{"formula": "rhombohedral BeHg2Zn2Te5", "sg": "R3m", "xc": "PBEsol", "E_form [eV atom⁻¹]": -0.23}
{"formula": "cubic Mg7Ga", "sg": "Fm-3m", "xc": "r²SCAN-L", "E_form [eV atom⁻¹]": -0.01}
{"formula": "orthorhombic CsKLi4AsP", "sg": "Pmm2", "xc": "HSE06", "E_form [eV atom⁻¹]": -0.62}
{"formula": "cubic Ta2WTi", "sg": "Fm-3m", "xc": "rMS-RPBEl", "E_form [eV atom⁻¹]": -0.01}
{"formula": "trigonal SnGeSi4", "sg": "P3m1", "xc": "vdW-DF3-opt2", "E_form [eV atom⁻¹]": 0.10}
{"formula": "tetragonal Ir8PdPt", "sg": "P4/m", "xc": "HSE06", "E_form [eV atom⁻¹]": 0.08}
{"formula": "tetragonal BeCdGe2As4", "sg": "I-42m", "xc": "r2SCAN", "E_form [eV atom⁻¹]": -0.15}
{"formula": "tetragonal Si2CGe", "sg": "P-4m2", "xc": "PET-OMat-S (machine-learned potential)", "E_form [eV atom⁻¹]": 0.25}
{"formula": "tetragonal Hf2VAu", "sg": "P4/mmm", "xc": "PBEsol", "E_form [eV atom⁻¹]": -0.24}
{"formula": "tetragonal Cd4SSe2Te", "sg": "P4/mmm", "xc": "HSE06", "remark": "doubtful: it includes the strain energy of another functional's geometry", "E_form [eV atom⁻¹]": -0.53}
{"formula": "tetragonal Y3PdZn2", "sg": "P4/mmm", "xc": "r2SCAN", "E_form [eV atom⁻¹]": -0.58}
{"formula": "rhombohedral Sr2CuO2Cl", "sg": "R-3m", "xc": "PBEsol", "E_form [eV atom⁻¹]": -2.21}